{"formula": "Bi4O12STe", "sg": "C222", "xc": "rMS-RPBEl", "remark": "doubtful: the cell and its end members may not have kept one structure", "mixing energy relative to Bi2TeO6 and Bi2SO6 in the Ccce structure [meV per atom]": 21.48}
{"formula": "TiV5", "sg": "P-3m1", "xc": "r2SCAN meta-GGA", "remark": "doubtful", "orientation-averaged ρλ product [10⁻¹⁶ Ω m²]": 5.597, "basal-plane resistivity scaling figure of merit (ρ0λ) [10⁻¹⁶ Ω m²]": 6.034}
{"formula": "Sb4Se3", "sg": "R-3m", "case": "uniaxially strained by -1% along [1-100]", "xc": "rev-vdW-DF2", "strain energy [meV per atom]": 0.504, "σ_uniaxial (tensile > 0) [GPa]": -0.538}
{"formula": "černýite (CdCu2S4Sn)", "case": "external pressure of 6 GPa", "xc": "HSE06 hybrid DFT", "volumetric strain [%]": -7.248}
{"formula": "ε-Co3N", "case": "uniaxially strained by +0.75% along [0001]", "xc": "r2SCAN meta-GGA", "avg. transverse strain εT [%]": -0.267}
{"formula": "Ag5CuNi2", "sg": "P2/m", "xc": "GGA-PBEsol", "remark": "doubtful", "spin polarization near the Fermi level [%]": -20.54}
{"formula": "CdMgS2", "sg": "P1", "xc": "GGA-PBEsol", "volume [Å3/atom]": 22.9}
{"formula": "BiCsLi4RbSb", "sg": "Pmm2", "xc": "HSE06 hybrid DFT", "volume [Å3/atom]": 31.6}